Computed values

AgCuHgI4 [P222], +1% biaxial strain in the (001) plane
functional: GGA-PBE
calculated smallest direct gap: 0.601 eV

Al3CuCo2W2 [Pmmm, no. 47], under biaxial strain of +0.75% in the (100) plane
functional: r2SCAN+rVV10
density of states within about 0.2 eV of the Fermi level: 0.774 states/eV per atom

HfZr3O8 [Pmmm]
functional: r²SCAN
remark: doubtful
electron effective mass: 0.81 electron masses

InSc4B2N7 [Cm, no. 8], under biaxial strain of -0.5% in the (001) plane
functional: SevenNet-0 (machine-learned potential)
energy relative to the unstrained cell: 0.389 meV/atom
mean in-plane stress, positive in tension: -1.033 GPa

AlGaO3 [R3c, no. 161], -1% axial strain in the [0001] direction
functional: GGA-PBE
remark: doubtful
uniaxial stress, positive in tension: -3.177 GPa

InAgO [F-43m]
functional: HSE
calculated band gap: 0.00 eV

Si2CN4 [Aea2, no. 41], under biaxial strain of +1.2% in the (001) plane
functional: PBE0@PBE
calculated smallest direct gap: 6.539 eV

RbMg4ScAs4 [P2/m], +3% biaxial strain in the (001) plane
functional: PET-OMat-S (machine-learned potential)
energy relative to the unstrained cell: 11.97 meV/atom
mean in-plane stress, positive in tension: 2.518 GPa